- NaSr6N3I4 in R-3m: r²SCAN+rVV10 density 4.80 g/cm³, E_compound − E_competing phases 16 meV atom⁻¹, cohesive energy E_c 3.71 eV atom⁻¹
- KCaP in P4/nmm: r²SCAN+rVV10 density 1.98 g/cm³, E_compound − E_competing phases -60 meV atom⁻¹, cohesive energy E_c 3.20 eV atom⁻¹
- CdGeSe3 in I-42d: r²SCAN+rVV10 density 5.11 g/cm³, E_compound − E_competing phases 20 meV atom⁻¹, cohesive energy E_c 3.16 eV atom⁻¹
- hafnium(IV) silicate in I4_1/amd: r²SCAN density 6.97 g/cm³, E_compound − E_competing phases -41 meV atom⁻¹; vs measured: density = 7 g/cm³ (tetragonal, 298 K)
- sulvanite-type copper tantalum selenide in P-43m: r²SCAN+rVV10 density 6.45 g/cm³, E_compound − E_competing phases -68 meV atom⁻¹, cohesive energy E_c 4.51 eV atom⁻¹
- TlCdGaS4 in I-4: r²SCAN+rVV10 density 4.93 g/cm³, E_compound − E_competing phases 69 meV atom⁻¹, cohesive energy E_c 3.31 eV atom⁻¹
- wurtzite ZnSe in P63mc: r²SCAN+rVV10 density 5.34 g/cm³, E_compound − E_competing phases -490 meV atom⁻¹, cohesive energy E_c 3.02 eV atom⁻¹; vs measured: density = 5.26 g/cm³ (wurtzite, 300 K); ZnSe (F-43m): cohesive energy = 2.58 eV per atom (heats of formation)
- RbK3(O2)2 in C2: r²SCAN+rVV10 density 2.88 g/cm³, E_compound − E_competing phases 6 meV atom⁻¹, cohesive energy E_c 3.09 eV atom⁻¹
- CaLaPtGe in Amm2: r²SCAN density 7.37 g/cm³, cohesive energy E_c 4.86 eV atom⁻¹, N(E_F) 0.781 per eV per atom
- PdPBr in Cmcm: r²SCAN density 5.35 g/cm³, E_compound − E_competing phases 9 meV atom⁻¹, cohesive energy E_c 3.41 eV atom⁻¹
- LaRh2Si2 in I4/mmm: r²SCAN+rVV10 density 7.63 g/cm³, E_compound − E_competing phases -62 meV atom⁻¹, cohesive energy E_c 6.23 eV atom⁻¹, N(E_F) 0.51 per eV per atom
- TaSBr in Imm2: PBEsol density 7.50 g/cm³, N(E_F) 0.12 per eV per atom